First-principles data

α-cristobalite SiO2(101) with 4.9 F per nm², etch step (*O)3SiF + H(g) → (*O)2SiHF + *O• (H• breaking the Si-O back bond, from the Si side), 1.63 nm² cell
functional: HSE06-D3(BJ)//r2SCAN+rVV10 with a ωB97M-V cluster correction
remark: r2SCAN+rVV10 missed its lab check on barriers; a lower path may exist; semilocal DFT tends to lower or remove radicals' barriers; the saddle may be that of another motion
ΔE‡ relative to the adsorbed reactants: 1.91 eV
ΔE<sub>TS</sub> vs. isolated reactants: 1.91 eV
backward barrier: 0.02 eV
effective barrier (largest energy rise from an earlier to a later state along the pathway): 1.91 eV

Si(100)-(2×1), with one F on each dimer atom, etch step (*Si)2(*SiF)SiF + HF(g) → (*Si)2SiF2 + *SiHF (HF breaking the Si-Si dimer bond; biaxially strained by +2%), 1.23 nm² cell
functional: HSE06-D3(BJ)//r2SCAN+rVV10
remark: r2SCAN+rVV10 missed its lab check on barriers
ΔE‡ relative to the adsorbed reactants: 1.47 eV
ΔE<sub>TS</sub> vs. isolated reactants: 1.25 eV
backward barrier: 2.75 eV
effective barrier (largest energy rise from an earlier to a later state along the pathway): 1.47 eV